DFT results

Task: estimate the r2SCAN meta-GGA result for Sr2BiInO6 in R-3.
Answer: magnetic moment 0.0 μB per atom

Q: What does r2SCAN+rVV10 give for BeInF3 in Pbcm?
A: The magnetic moment is 0.0 μB per atom.

Task: estimate the r2SCAN meta-GGA result for NaPdH in #139.
Answer: magnetic moment 0.0 μB per atom

Task: estimate the HSE06+D3 result for zinc-blende AlAs in #216.
Answer: magnetic moment 0.0 μB per atom

Q: What does r2SCAN meta-GGA give for orthorhombic Al2W3O12?
A: The magnetic moment is 0.0 μB per atom.

Q: What does r2SCAN meta-GGA give for NpO3 in #15?
A: The magnetic moment is 0.0 μB per atom.

Task: estimate the DFT (PBE) result for Pt6Pb2P in #139.
Answer: magnetic moment 0.0 μB per atom

Q: What does r2SCAN meta-GGA give for α-LiAlSi2O6?
A: The magnetic moment is 0.0 μB per atom.

Task: estimate the r2SCAN meta-GGA result for Ba2HfSiO6 in Fm-3m.
Answer: magnetic moment 0.0 μB per atom

Task: estimate the r2SCAN meta-GGA result for Mo9Ge in #129.
Answer: magnetic moment 0.0 μB per atom

Q: What does r2SCAN meta-GGA give for Y2ScPd in #62 (remark: the magnetic order is undecided)?
A: The magnetic moment is 0.1 μB per atom.

Q: What does r2SCAN+rVV10 give for ScAs in #194?
A: The magnetic moment is 0.0 μB per atom.